DFT results

1. Nb2WMo, (110) film, about 9 Å thick, with Ta for the outermost Mo: DFT-r2SCAN calculated Eg 0.00 eV
2. Sn3PtS7Te (R3m), Bi at the Sn position, site fraction 1/6: r²SCAN+D3(BJ) ΔE_sub 1.24 eV
3. Ba2TaS2Se2(001) (I4/mmm), 16.1-Å-thick slab: DFT-r2SCAN average distance from each atom to its closest neighbor 2.731 Å, slab thickness between the outermost nuclei 13.62 Å, shortest nearest-neighbor distance 2.409 Å
4. Fe4Rh5Zn (P4/mmm), (110) surface, 6.3 Å film: DFT-HSE06 calculated Eg 0.00 eV
5. YSc2Cu(110) (Cmcm), 4.2-Å-thick slab: r²SCAN+rVV10 average DOS within approximately ±0.2 eV of the Fermi level 1.521 states/eV per atom
6. LiScPdSn(110) (F-43m), 11.4-Å-thick slab: HISS+SOC (remark: doubtful: it includes the strain energy of another functional's geometry) surface energy σ 1.18 J/m2
7. Zr5CSb3 (P63/mcm), Na substituting for Zr (17-fold site), 1 in 20: mBEEF average DOS within approximately ±0.4 eV of the Fermi level 0.471 states/eV per atom
8. Cs2TiBr5I(100) (I4mm), 11.5-Å-thick slab: DFT-r2SCAN calculated Eg 1.51 eV
9. HfSnSe2Te2(100) (C2/m), 6.2-Å-thick slab: MACE-MPA-0 (machine-learned potential) surface energy σ 0.02 J/m2
10. GaAlNSb (Cc), neutral Sb monovacancy, 40 atoms per supercell: DFT-r2SCAN mean radial shift ⟨Δr⟩ of the defect's first neighbours (negative if inward) -0.136 Å, max. displacement of host atoms 0.991 Å
11. ordered MoS1.75Te0.25 (Cm), neutral Mo monovacancy (site 2 of 4), 24 atoms per supercell: HSE06+D3(BJ) calculated largest gap near EF 0.849 eV, calculated energy gap between occupied and unoccupied states 0.849 eV
12. BiIn3Se6(010) (P2_1/m), 4.1-Å-thick slab: DFT-PBEsol electron affinity 4.15 eV
13. Sr4Ag (Fdd2): DFT (LDA) calculated Eg 0.00 eV
14. ordered CdS0.625Te0.375 (Cm), neutral Te monovacancy (site 3 of 3), 32-atom cell, chemical potentials of the pure elements: OFR2 (remark: doubtful: it includes the strain energy of another functional's geometry) formation energy E_f 2.33 eV
15. Li5CrCl8 (Cmmm): SOGGA11-X calculated largest gap near EF 6.359 eV, calculated energy gap between occupied and unoccupied states 6.359 eV, highest spin magnetic moment among all atomic sites 2.988 μB
16. BaSr4Zn (P4/mmm), In at the Zn position, site fraction 1/4: HISS average DOS within approximately ±0.4 eV of the Fermi level 0.996 states/eV per atom